Calculated properties

crystal; space group; case; theory; remark; result
tetragonal Fe8Pt; I4/mmm, No. 139; -; MEAM (force field); -; compression modulus 180 GPa
tetragonal Cd2HgMgTe4; I-42m, No. 121; -; DFT-PBEsol; -; "calculated largest gap near EF 0.676 eV; calculated highest occupied to lowest unoccupied eigenvalue gap 0.676 eV"
AlGa3Te10; P1; -; DFT (LDA); doubtful: it includes the strain energy of another functional's geometry; alloy formation enthalpy from the C2/m parent compounds Al2Te5 and Ga2Te5 1.270 meV atom⁻¹
tetragonal K2Se4TlV(100) surface; I-42m, No. 121; 7.8 Å thick film; HSE12; -; E_vac − E_CBM 3.5 eV
monoclinic O3RuTi; P21/m, No. 11; -; DFT-PBEsol; -; compression modulus 123 GPa
orthorhombic NbPTi2; Cmcm, No. 63; -; DFT-HSE06; -; "density of states N(E) averaged over approximately EF ± 0.4 eV 0.506 states/eV per atom; Voigt–Reuss–Hill shear modulus 99.00 GPa; E_VRH 251.8 GPa; max. Γ phonon freq. (computed cell) 426.1 cm^-1; polycrystalline Poisson's ratio ν (Hill average) 0.271; longitudinal wave velocity of the polycrystalline aggregate 7.287 km s⁻¹"
NiCo2Te4; I41/amd; neutral Ni interstitial, 28-atom cell, from the pure elements; rMS-RPBEl; doubtful: it includes the strain energy of another functional's geometry; E_form 0.3 eV
tetragonal CaNRh; P42/mmc, No. 131; point defect Ir_Rh, 1/8 substitution; DFT-r2SCAN; -; ΔE_sub -0.2 eV
monoclinic Al10Cu2Pt3; C2/m, No. 12; point defect Al_i[0], cell size N_atoms = 45; r²SCAN+SOC; -; density of states N(E) averaged over approximately EF ± 0.4 eV 0.315 states/eV per atom
AgCu5; P4/mmm; (110) surface, 5.6 Å film; DFT-PBEsol; -; density of states N(E) averaged over approximately EF ± 0.2 eV 0.386 states/eV per atom
monoclinic Mg2N3Ta(110) surface; C2/c, No. 15; 9.9 Å thick film; HLE17; -; VBM depth below vacuum 5.3 eV
PtB; I4/mmm; (100) surface, 3.8 Å film; DFT-HSE06; -; calculated E_gap 0.0 eV
β-zinc diphosphide; P21/c, No. 14; point defect Pd_P (site 4 of 4), doped with 6.25% palladium; DFT-r2SCAN; doubtful; "M_tot per cell 0.333 μB; highest spin magnetic moment among all atomic sites 0.061 μB"
tetragonal GaGeMn; I4/mmm, No. 139; -; MACE-MPA-0 (machine-learned potential); -; E_f -0.2 eV per atom
LiNbO3-type LiO3Re(11-20) surface; -; 10.1 Å thick film; HSE12; doubtful: it includes the strain energy of another functional's geometry; γ_surf 0.9 J/m^2
rutile magnesium difluoride(110) surface; -; 16.4 Å thick film; DFT-PBEsol; -; γ_surf 0.7 J/m^2
WMo; P4/nmm; (100) surface, 6.7 Å film; N12; -; density of states N(E) averaged over approximately EF ± 0.2 eV 0.884 states/eV per atom
hexagonal GeLa2Ni2Si(11-20) surface; P-6m2, No. 187; 4.1 Å thick film; DFT-r2SCAN; -; "mean distance to the closest neighbouring atom 2.424 Å; slab thickness between the outermost nuclei 2.616 Å; shortest interatomic distance 2.141 Å"
orthorhombic Hf4IrZn3; Pmmm, No. 47; point defect V_Hf[0] (next to 8 Zn), 32-atom simulation cell, with respect to the elemental phases; DFT-r2SCAN; -; E_form 1.3 eV
hexagonal InTi2(11-20) surface; P63/mmc, No. 194; 4.7 Å thick film; SevenNet-0 (machine-learned potential); -; γ_surf 1.2 J/m^2
monoclinic AgGeO5Ta; C2/c, No. 15; point defect H_i[0], cell size N_atoms = 32; DFT-HSE06; -; "calculated largest gap near EF 3.812 eV; calculated highest occupied to lowest unoccupied eigenvalue gap 0.000 eV"
Y3NO3; R-3m; C substituting for N, 1 in 4; DFT-r2SCAN; -; "M_tot per cell 0.999 μB; highest spin magnetic moment among all atomic sites 0.353 μB"
monoclinic AuGa2MgSrZn; C2/m, No. 12; -; DFT-r2SCAN; -; "mean interatomic distance between zinc and its 3 nearest neighbouring atoms 2.524 Å; mean interatomic distance between gold and its 3 nearest neighbouring atoms 2.583 Å"
WCo; R-3m; (10-10) surface, 3.9 Å film; DFT-r2SCAN; -; net magnetic moment μ 0.7 μB per atom
trigonal N5TaTi2W2; P3m1, No. 156; point defect S_N (next to 3 Ta and 3 Ti), 1/20 substitution; r²SCAN+SOC; -; density of states N(E) averaged over approximately EF ± 0.4 eV 0.403 states/eV per atom
tetragonal Ir3MgNb2(110) surface; P4/mmm, No. 123; 8.3 Å thick film; DFT-r2SCAN; -; "mean distance to the closest neighbouring atom 2.638 Å; slab thickness between the outermost nuclei 6.907 Å; shortest interatomic distance 2.531 Å"
tetragonal Al4IrNiRu4; P4mm, No. 99; point defect V_Ir[0], cell size N_atoms = 40; DFT-PBEsol; -; density of states N(E) averaged over approximately EF ± 0.4 eV 0.797 states/eV per atom
tetragonal MnPt2Zr; I4/mmm, No. 139; point defect Al_Pt, 1/16 substitution; DFT-PBEsol; -; "density of states N(E) averaged over approximately EF ± 0.4 eV 0.694 states/eV per atom; spin polarisation near the Fermi level -43.50 %; M_tot per cell 24.91 μB; highest spin magnetic moment among all atomic sites 3.213 μB"
orthorhombic AlAu3Y4; Pmm2, No. 25; -; r²SCAN+SOC; -; density of states N(E) averaged over approximately EF ± 0.4 eV 0.728 states/eV per atom
trigonal Ba2SnTe3; P-3m1, No. 164; point defect V_Sn[0], cell size N_atoms = 24; DFT-PBEsol; -; "calculated largest gap near EF 1.313 eV; calculated highest occupied to lowest unoccupied eigenvalue gap 0.000 eV"
monoclinic Cl6TiV; C2/m, No. 12; point defect Cd_V, 1/4 substitution; HLE17; doubtful; "M_tot per cell 9 μB; highest spin magnetic moment among all atomic sites 2.454 μB"
orthorhombic Bi3Hf4Sb5; Fmm2, No. 42; -; r²SCAN+SOC; -; E_f -0.3 eV per atom